formula, symmetry, system, theory, E_f [eV atom⁻¹], observed
Cu2ZnB2S5, P21, no spin, r2SCAN, -0.5, -
O2H5Br, C2/m, -, r²SCAN+rVV10, -0.9, -
RbNa3Pt2C4, Pm, -, r²SCAN+rVV10, -0.1, -
Ga(OH)F2, C2/c, -, r²SCAN+rVV10, -2.3, -
P8S19, P1, -, r²SCAN+D4, -0.2, -
MnNiRhSn, F-43m, -, r2SCAN, -0.4, -
TaNbO4Cl2, P21/m, -, r²SCAN+rVV10, -2.6, -
RbLuSe2, R-3m, -, PBE, -1.7, -
PbSO3, Pnma, -, r2SCAN, -1.4, "formation enthalpy = -657 kJ/mol, or -1.36 eV/atom (298.15 K)"
LiLuOF2, Cmcm, -, r2SCAN, -3.7, -
CuHgPS4, Pna21, -, r²SCAN+rVV10, -0.3, -
Na2HgCl4, Cmmm, -, r²SCAN+rVV10, -1.6, -